Calculated properties

Y3NiPt2 (P21/m)
functional: r2SCAN meta-GGA
bulk modulus: 99 GPa

CuScGeSe3 (Cmcm)
functional: r2SCAN meta-GGA
density: 5.28 g/cm³

C9H16B9NO (P-1)
functional: HSE06 hybrid DFT
calculated band gap: 3.83 eV

CaAg3Sb2 (Immm)
functional: r2SCAN meta-GGA
unscreened plasma energy of free electrons: 1.58 eV
least unscreened plasma energy over polarisations: 0.95 eV
lowest plasmon: 11.97 eV
sunlight absorbed by an opaque piece: 51 %
daylight through a 10 nm film: 18 %
width of hyperbolic range: 0.07 eV

CuCrHfS4 (Imma)
functional: r2SCAN meta-GGA
distance to the next valence band of its spin: 0.00 eV

Li2MgPd4Al (R-3m)
functional: r2SCAN meta-GGA
unscreened plasma energy of free electrons: 5.79 eV
lowest plasmon: 15.33 eV
plasmonic quality −ε1/ε2 at 633 nm: 0.73
sunlight absorbed by an opaque piece: 29 %
daylight through a 10 nm film: 33 %
width of hyperbolic range: 0.00 eV

Ti3Mo3B4 (Amm2)
functional: r2SCAN meta-GGA
mean Bader basin volume (Ti): 9.3 Å³
mean Bader basin volume (Mo): 14.6 Å³
mean Bader basin volume (B): 10.3 Å³

Rb3NaCe2Se6 (C2/m)
functional: r2SCAN+rVV10
nearest neighbours (Ce–Se): 2.87 Å
nearest neighbours (Na–Se): 3.04 Å
nearest neighbours (Rb–Se): 3.33 Å

ScZr3Al8 (P3m1)
functional: r2SCAN meta-GGA
electrons per atom (filled shells, Sc 3d): 1.9
band centre from the Fermi level (filled shells, Sc 3d): -1.49 eV
electrons per atom (filled shells, Zr 4d): 3.2
band centre from the Fermi level (filled shells, Zr 4d): -1.68 eV
electrons per atom (filled shells, Al 3p): 2.3
band centre from the Fermi level (filled shells, Al 3p): -3.60 eV

Y4Zr3O12 (P1)
functional: HSE06 hybrid DFT
calculated band gap: 5.94 eV

MgHf3Rh4 (R-3m)
functional: r2SCAN meta-GGA
states at Fermi level with spin-orbit coupling: 0.76 per eV per atom
cohesive energy with spin-orbit coupling: 6.01 eV/atom

Sr3Pm2UP6 (C2/m)
functional: r2SCAN+rVV10
formation energy: -1.45 eV per atom

CsBi4F13 (I-4)
functional: r2SCAN meta-GGA
energy above hull: 12 meV/atom
cohesive energy: 3.85 eV/atom
density: 7.13 g/cm³
formation energy with spin-orbit coupling: -2.537 eV/atom

Cs2UBr5Cl (I4mm)
functional: r2SCAN+U shifted to the HSE06 gap
onset of direct absorption at 1 per μm: 3.19 eV
calculated onset above band gap: 0.10 eV
onset of direct absorption at 10 per μm: 5.17 eV
direct absorption at 589 nm: 0.00 per μm
efficiency of an ideal solar cell 0.5 μm thick by direct absorption: 0.8 %

chiolite-type Na5Cr3F14
functional: HSE06 hybrid DFT
sizes of the largest moments within atomic spheres (Cr): 2.42 μB

RbBa2US5 (Immm)
functional: r2SCAN+rVV10
electron mass (along a): 3.4 m_e
electron mass (along c): 4.6 m_e
electron mass (along b): 7.0 m_e

Ca2Pd2Cd (Immm)
functional: r2SCAN meta-GGA
bulk modulus: 65 GPa

K2AgZnCl5 (Cmc21)
functional: HSE06 hybrid DFT
calculated least direct gap: 3.99 eV
calculated band gap with spin-orbit coupling: 3.97 eV

Ca5MgCl12 (C2/m)
functional: r2SCAN+rVV10
electrons per atom (filled shells, Cl 3p): 5.7
band centre from the valence band top (filled shells, Cl 3p): -1.34 eV

Zr4N (Pm-3m)
functional: r2SCAN meta-GGA
states at the Fermi level per eV per atom of its element (Zr 4d): 0.84
states at the Fermi level per eV per atom of its element (N 2p): 0.044

Sc3Pt4Al (P4/mmm)
functional: r2SCAN meta-GGA
unscreened plasma energy of free electrons: 6.01 eV
least unscreened plasma energy over polarisations: 4.36 eV
lowest plasmon: 13.53 eV
plasmonic quality −ε1/ε2 at 633 nm: 0.69
sunlight absorbed by an opaque piece: 35 %
daylight through a 10 nm film: 43 %

GaC3H7S2 (P-1)
functional: r2SCAN+rVV10
mean electron effective mass: 0.80 electron masses

KTl2NpCl8 (P2/m)
functional: r2SCAN+rVV10
sizes of spin moments (with spin-orbit coupling, Np): 2.65 μB
net spin moment (with spin-orbit coupling): 1.88 μB per formula unit

Sc2Co2Si2C (C2/m)
functional: r2SCAN meta-GGA
elastic constant (C46): 3.6 GPa